diamond cubic Si (Fd-3m), Te on Si's site next to Te on Si's site, charge +1, spin 1/2, about C3v symmetry; PBEsol on HSE06 geometries (remark: probably depends on the cell's size); summed spin population Σρ(Si) 0.95 electrons; summed spin population Σρ(Te) 0.04 electrons